{"formula": "Ta₃WMo(001)", "sg": "#12", "case": "11.1 Å film", "xc": "BEEF-vdW", "work function [eV]": 4.29}
{"formula": "SrMgAg2Zn2", "sg": "P-3m1", "case": "(11-20) surface, 6.8 Å film", "xc": "PBEsol", "work function [eV]": 3.57}
{"formula": "ScHfP2", "sg": "I41/amd", "case": "(110) surface, 9.2 Å film", "xc": "PBEsol", "work function [eV]": 3.91}
{"formula": "CoNi₄(001)", "sg": "#87", "case": "5.2 Å film", "xc": "HSE06", "remark": "doubtful: the cells may be in different spin or electronic states, so their differences needn't come from the stated change", "work function [eV]": 4.35}